## Pt₂MnGa (I4/mmm)
r2SCAN meta-GGA results
ΔEf: -0.70 eV per atom

## Be₇Se₄S₃ (R3)
HSEsol results
ΔEf: -1.06 eV per atom

## Rh₃Pt (I4/mmm)
r2SCAN meta-GGA results
ΔEf: -0.02 eV per atom

## NdTe₂Se (Cmcm)
optB86b-vdW results
ΔEf: -1.18 eV per atom

## NbNiAs2 (Pnma)
r2SCAN meta-GGA results
ΔEf: -0.55 eV per atom

## Sr₃Au (R3̄)
r2SCAN meta-GGA results
ΔEf: -0.43 eV per atom

## Mo₂TeBr₅ (C2/m), treated as non-magnetic
r2SCAN+D4 results
ΔEf: -0.50 eV per atom

## cadmium telluride
r2SCAN+rVV10 results
ΔEf: -0.52 eV per atom
measured: formation enthalpy = -24.33 kcal/mol, or -0.5275 eV/atom (ZnS type, 298 K)

## GdC₄ (C2/m)
r2SCAN meta-GGA results
ΔEf: -0.15 eV per atom

## CePtSb (P6₃mc)
r2SCAN meta-GGA results
ΔEf: -1.27 eV per atom

## Mn₂Se₃ (P3̄m1)
r2SCAN meta-GGA results
ΔEf: -0.74 eV per atom

## LiFeF₄ (Cmc2₁)
r2SCAN+U results
ΔEf: -2.74 eV per atom

## KNa₂BO₃ (Pmmn)
r2SCAN meta-GGA results
ΔEf: -2.09 eV per atom

## Gd₆Ag₂Au (P6̄2m)
r2SCAN meta-GGA results
ΔEf: -0.31 eV per atom

## Ba2HgCdTe4 (I-42m)
HSE06 hybrid DFT results
ΔEf: -1.18 eV per atom

## YTi₃(BO₃)₄ (R32)
r2SCAN meta-GGA results
ΔEf: -2.97 eV per atom